Formula, Space group, Functional, Result
Ag2Cl8RbRe, P-1, r2SCAN+rVV10, magnetization 0.077 T; P(E_F) 96 %
BiGaIn2Se6, C2/c, r2SCAN+rVV10, In quadrupolar coupling constant C_Q (absolute value) 238 MHz; highest NQR transition frequency for In 38.7 MHz; main component V_zz of the EFG tensor at Ga -4.56 ×10²¹ V/m²; quadrupole asymmetry parameter for gallium 0.75; Ga quadrupolar coupling constant C_Q (absolute value) 18.9 MHz; highest NQR transition frequency for Ga 10.3 MHz
Hf4Ru5V, P4/mmm, r2SCAN, average atomic basin volume of hafnium from Bader analysis 12.6 Å3; average atomic basin volume of vanadium from Bader analysis 10.4 Å3; average atomic basin volume of ruthenium from Bader analysis 20.2 Å3
RbVCl6, C2/m, r2SCAN+rVV10, electron density-of-states effective mass 3.3 m_0; effective DOS N_c (T = 300 K) 1.5e+20 cm^-3; energy separation to the next conduction band 0.00 eV; m_h 2.1 m_0; m_h* (DOS) 4.2 m_0; VB effective density of states at 300 K 2.1e+20 cm^-3
Cu2MoPt9, P4/mmm, r2SCAN, B_0 258 GPa
RbZn2P3O10, C2/c, r2SCAN, electron effective mass m* 0.54 m_0
FeMg3O4, Fmmm, r2SCAN+U shifted to the HSE06 gap, "threshold energy for direct absorption of 1 per micrometer 4.65 eV; computed onset energy in excess of the band gap E_g 1.32 eV; threshold energy for direct absorption of 10 per micrometer 5.66 eV; linear absorption coefficient (direct transitions, 589 nm) 0.00 per μm; photovoltaic efficiency limit of a 0.5 μm film from direct optical transitions 0.1 %"
AuPd5Sn3, P63/mcm, r2SCAN, PDOS(E_F) of palladium 4d orbitals per eV per atom of Pd 0.21; PDOS(E_F) of gold 5d orbitals per eV per atom of Au 0.071; PDOS(E_F) of tin 5s orbitals per eV per atom of Sn 0.051; PDOS(E_F) of tin 5p orbitals per eV per atom of Sn 0.33